DFT results

Compound, Symmetry, System, Functional, Result, measured
rock-salt HfC, Fm-3m, "(110) surface, 4.9 Å film", PBE, work function φ 3.59 eV, HfC (Fm-3m): work function = 3.4 eV
monoclinic Ti2CaS4, P2/m, -, r²SCAN, density of states within about 0.4 eV of the Fermi energy 0.541 states/eV per atom, -
SnGeSi8C10, P1, -, GFN1-xTB (tight binding), V/N 11.5 Å³ per atom, -
(010) orthorhombic In2YN3 surface, Immm, slab thickness = 9.6 Å, PBE+rVV10L, electron affinity 3.63 eV, -
(11-20) trigonal AlGaScN3 surface, P3m1, slab thickness = 6.4 Å, HSE03, ionization energy 5.15 eV, -
hexagonal TaSe2, P6_3/mmc, "two-dimensional crystal, 3 monolayers", r2SCAN+D3(BJ)-ATM+SOC, Fermi-level density of states 0.755 states/eV per atom, -
PtCuAl4, Cmme, "(110) surface, 4.5 Å film", PBE, work function φ 4.37 eV, -
monoclinic GaIn3GeTe5, C2, "substitutional phosphorus on the tellurium site (P_Te) (site 5 of 5), on 1 of 15 sublattice sites", r²SCAN, density of states within about 0.4 eV of the Fermi energy 0.365 states/eV per atom, -